{"formula": "InGeSe", "sg": "R-3m", "case": "carriers: holes", "xc": "hybrid DFT (HSE06)", "hole mass in HSE06, in the lightest direction [mₑ]": 0.16, "hole mass in HSE06, in the heaviest direction [mₑ]": 2.05, "assured density-of-states mass of the holes in HSE06 [mₑ]": 0.83, "complexity factor of the holes in HSE06": 2.8, "assured complexity factor of the holes in HSE06": 2.8, "least vertical distance from the holes' band to the next, near its edge, in HSE06 [eV]": 0.08}
{"formula": "AgMg2GaS4", "sg": "I-42m", "case": "carriers: holes", "xc": "hybrid DFT (HSE06)", "hole mass in HSE06, in the lightest direction [mₑ]": 2.20, "hole mass in HSE06, in the heaviest direction [mₑ]": 5.69, "assured density-of-states mass of the holes in HSE06 [mₑ]": 4.00, "complexity factor of the holes in HSE06": 3.2, "assured complexity factor of the holes in HSE06": 1.7, "least vertical distance from the holes' band to the next, near its edge, in HSE06 [eV]": 0.07}